Task: estimate the DFT (r2SCAN) result for Bi4Hf3CsAs [P6/mmm, #191].
Answer: density ρ 8.88 g/cm3, energy relative to the most stable decomposition products 131 meV/atom, cohesive energy 3.92 eV atom⁻¹ and density of states at the Fermi level 0.31 per eV per atom

Task: estimate the DFT (r2SCAN) result for InNaTe2 [I-42d, #122].
Answer: G 6 GPa and Young's modulus E 17 GPa

Q: What does DFT (r2SCAN) give for molybdenum dioxide (MoO2) [Pnma, #62]?
A: The width of the hyperbolic energy window is 0.69 eV, the chroma is 10, the L* colour parameter is 61, the a* value is -3, the color coordinate b* is -10 and the smallest principal value of ħω_p is 0.98 eV.

Task: estimate the DFT (r2SCAN) result for a (11-23)-oriented PtMgO3 surface [R3c, #161] (remark: may be polar).
Answer: γ_surf 2.02 J m-2

Q: What does Boltzmann equation in r2SCAN give for In2AgCsTe4 [P3_121, #152]?
A: The wave-like tunneling fraction of the lattice thermal conductivity at 300 K calculated with r2SCAN is 21 %, the highest-to-lowest directional ratio of lattice thermal conductivity κl at 300 K obtained by solving the BTE with r2SCAN force constants is 1.02, the lattice thermal conductivity along the least conductive direction at 300 K (BTE, r2SCAN) is 0.56 W/mK, the mean relative phonon linewidth at 300 K (r2SCAN) is 4.6 % and the isotropic average of the lattice thermal conductivity tensor at 300 K (Boltzmann transport, r2SCAN meta-GGA) is 0.57 W/mK.

Q: What does DFT (PBEsol) give for NiLaGe3 [I4mm, #107]?
A: The volume per atom is 18.3 A^3/atom.

Task: estimate the hybrid DFT (HSE06) result for Tl4BaSe7 [Pmn21].
Answer: calculated minimum direct band gap 1.02 eV and calculated band gap in the presence of spin-orbit coupling 0.96 eV

Q: What does r2SCAN+rVV10 give for the (10-17) surface of SnGeTe2 [R3m]?
A: The γ_surf is 0.35 J m-2.

Task: estimate the r2SCAN+U result for NaFe3(SO4)2(OH)6 [C2].
Answer: formation energy from the elements -1.54 eV atom⁻¹

Task: estimate the DFT (r2SCAN) result for AuO [I4_1/a, #88].
Answer: calculated minimum direct band gap 0.82 eV

Task: estimate the DFT (r2SCAN) result for HoScRu2B4 [Pmn21].
Answer: density ρ 8.04 g/cm3, energy relative to the most stable decomposition products 21 meV/atom and density of states at the Fermi level 0.57 per eV per atom

Q: What does DFT (r2SCAN) give for FeZnS2 [P-4m2, #115] (temperature: 300) (remark: without scattering by spins)?
A: The highest principal lattice thermal conductivity (LTC) at 300 K from an r2SCAN phonon BTE calculation is 29.19 W/mK, the isotopically pure average lattice thermal conductivity at 300 K (r2SCAN, BTE) is 30.07 W/mK, the BTE-calculated LTC along the a axis at 300 K using r2SCAN is 27.62 W/mK, the BTE-calculated b-direction phonon thermal conductivity κph at 300 K in r2SCAN is 27.62 W/mK and the κL,c(300 K) from DFT (r2SCAN) + phonon BTE is 29.19 W/mK.

Q: What does Boltzmann transport at a constant relaxation time (r2SCAN's bands fitted to HSE06's, without spin-orbit coupling) give for Bi3SbS6 [R-3m, #166] (temperature: 900, bands: hse06, doping: 19)?
A: The n-type Seebeck coefficient S (10¹⁹ cm⁻³, 900 K, CRTA) is -320 μV K⁻¹, the electron conductivity effective mass at 900 K and a carrier concentration of 10¹⁹ cm⁻³ is 0.31 mₑ, the Fermi surface complexity factor at an electron concentration of 10¹⁹ cm⁻³ and 900 K is 1.5, the peak thermoelectric power factor (PF) for electrons at 900 K with a constant relaxation time of 10 fs is 15.0 μW/(cm K²), the n-type PF_max (best axis, 900 K, τ = 10 fs) is 22.4 μW/(cm K²) and the n-type power factor anisotropy at 900 K (best-axis peak over worst-axis value at the same doping) is 112.9.

Task: estimate the r2SCAN with independent particles and r2SCANh's gap result for OsFeCa2O6 [P2_1/c, #14] (gap: own, wavelength: 589, thickness: 50).
Answer: variation of the optical absorption onset with polarisation 0.04 eV, optical absorption coefficient α at 589 nm 0.00 per μm, theoretical maximum solar cell efficiency for a film 50 nm thick 13.3 % and high-frequency dielectric constant ε∞ in the independent-particle approximation 6.51

Q: What does hybrid DFT (HSE06) give for Ta2BeSiO8 [I-4m2, #119]?
A: The calculated energy band gap is 4.72 eV.

Q: What does a thermal average over PBEsol's bands (fitted to HSE06's) give for WMo2Se2S4 [Cmcm]?
A: The hole conductivity effective mass (HSE06 bands) is 0.698 mₑ.

Task: estimate the r2SCAN+rVV10 result for RhCsTe2 [R-3m, #166].
Answer: volume per atom 30.5 A^3/atom

Q: What does r2SCAN+rVV10 give for Sr4As2O [I4/mmm]?
A: The net magnetization is 0.00 μ_B/atom.

Task: estimate the optB86b-vdW result for Tl3KTe2SeS [P2_1, #4].
Answer: net magnetization 0.00 μ_B/atom

Task: estimate the r2SCAN+rVV10 result for Be3ZnSe4 [P6_3mc, #186].
Answer: B0 77 GPa

Q: What does r2SCAN+rVV10 give for Bi4Au2CuThLaBa [Cc, #9]?
A: The formation energy from the elements is -0.77 eV atom⁻¹.

Q: What does r2SCAN+DMFT at 600 K with no U on the anions, paramagnetic, from the conductivity under 0.5 eV give for MgV2N3 [P63/mmc] (double counting: following, bands: r2scan, kelvin: 600, wavelength: 5000)?
A: The plasma energy from the DMFT conductivity integrated up to 0.5 eV is 3.14 eV.

Task: estimate the r2SCAN+rVV10 result for HNO3 [Cm, #8].
Answer: net magnetization 0.00 μ_B/atom

Q: What does DFT (r2SCAN) give for tin diiodide (SnI2) [P4_2/mnm, #136]?
A: The net magnetization is 0.00 μ_B/atom.